Simulation summary

At the r2SCANh level, AuFrO2 [Cmcm, #63] shows a computed Eg of 2.93 eV. At the HSEsol level, Ag4MgSnTe4 [R-3m, #166] shows a computed Eg of 0.75 eV. According to HSE, La3Lu5O12 [Pm, #6] has a computed Eg of 6.21 eV. According to HSE, Cs2SnTe4Zn [I-42m, #121] has a computed Eg of 1.62 eV. At the QSGW level, half-Heusler PtSnZr shows a computed Eg of 1.19 eV. At the HSE level, Ge2SbTe2 [Cm, #8] shows a computed Eg of 0.35 eV. According to r²SCAN, Li7Fe4S8 [Cm] has a computed Eg of 0.26 eV. According to r²SCAN, InAl(BO3)2 [R-3] has a computed Eg of 4.83 eV.